Computed values

Q: What does PET-OMat-S+D3(BJ) (machine-learned potential) give for SnGe5Se12 (C2)?
A: The transverse speed of sound in a polycrystal is 1.524 km/s and the elastic Debye temperature is 163.3 K.

Q: What does GGA-PBEsol give for CsRbCd2OSe2 (P-1)?
A: The hole mass (harmonic mean over directions) is 0.580 m_e and the energy of mixing from Cs2Cd2OSe2 and Rb2Cd2OSe2 in the C2/m structure is 1.946 meV/atom.